Computed values

When the interface of β-Ga1.75Al0.25O3 with β-AlGa0.5In0.5O3, (001) orientation, at the in-plane lattice constant of β-AlGa0.5In0.5O3 is calculated with a dielectric-dependent hybrid + spin-orbit coupling (remark: this method failed a lab check: barrier for holes), the band offset VBM(β-Ga1.75Al0.25O3) − VBM(β-AlGa0.5In0.5O3) is 0.0447 eV. When Sb(0001) on LaOBr(001) (matlockite structure) is calculated with r2SCAN+rVV10 (remark: this method failed a lab check: a work of adhesion's change between two substrates), the ideal work of separation is 0.190 J/m², the W_adh (upper limit 2 × metal surface energy) is 0.186 J/m² and the contact angle θ is 112 degrees. When the interface of MgS with MgSe, (001) orientation, at the in-plane lattice constant of MgS0.75Te0.25 is calculated with HSE06 + spin-orbit coupling, the band offset CBM(MgSe) − CBM(MgS) is -0.169 eV, the band offset VBM(MgS) − VBM(MgSe) is -0.613 eV, the calculated band gap of MgS is 4.32 eV and the calculated band gap of MgSe is 3.53 eV. When F-43m CdS(111)B deposited on R-3c Ga2O3(0001), lattice match 2 is calculated with r2SCAN+rVV10 with HSE06 band edges, the band offset VBM(CdS) − VBM(Ga2O3) is 0.728 eV and the band offset CBM(CdS) − CBM(Ga2O3) is -1.80 eV.